First-principles data

crystal; space group; system; theory; remark; result
Ti4P3; I-43d, No. 220; -; r²SCAN; -; "elastic shear modulus 83 GPa; Young's modulus 213 GPa"
YScSiS; Cmcm, No. 63; -; r²SCAN; -; magnetic moment 0.00 μB/atom
Sr4Th3Sn2As8; R-3m, No. 166; -; r2SCAN+rVV10; -; "elastic shear modulus 40 GPa; Young's modulus 97 GPa"
K3AgMg4(AsO4)4·4H2O; P1, No. 1; -; HSE; -; magnetic moment 0.00 μB/atom
Li17N6H; P31m; (10-10) surface; r²SCAN; -; surface energy σ 0.81 J m-2
CsGaTeS; Cc, No. 9; -; r²SCAN; -; "crystal density 4.03 g cm⁻³; energy above the convex hull of competing phases 33 meV/atom; cohesive energy (E_coh) 3.23 eV/atom"
GaAl2N3; Cmc2_1, No. 36; -; r²SCAN; -; "crystal density 4.28 g cm⁻³; energy above the convex hull of competing phases 2 meV/atom; cohesive energy (E_coh) 5.37 eV/atom"
PrNb2Al20; Fd-3m, No. 227; -; r²SCAN; 4f moments left out; magnetic moment 0.00 μB/atom
Ba2In2Se5; Pna2_1, No. 33; -; HSE; -; "calculated min. direct gap 2.31 eV; calculated Eg (with SOC) 2.22 eV"
ordered Na0.875Li0.125; P4/mmm, No. 123; -; r²SCAN; -; calculated band gap Eg 0.00 eV
KThPt4; F-43m; -; r²SCAN; -; "elastic shear modulus 58 GPa; Young's modulus 155 GPa"
Ta10Ni2Rh3; Pnnm, No. 58; -; r²SCAN; -; "elastic shear modulus 106 GPa; Young's modulus 276 GPa"
KCuAu4; Cmmm, No. 65; -; r²SCAN; -; incompressibility 87 GPa
Zr3Ta8C7; P-3m1, No. 164; -; r²SCAN; -; V/N 13.6 A^3/atom
Zn2AuAlSe4; R-3m; (11-23) surface; r²SCAN; -; surface energy σ 0.43 J m-2
Ni8CrNb15O48; P1; -; r2SCAN+U; -; V/N 11.1 A^3/atom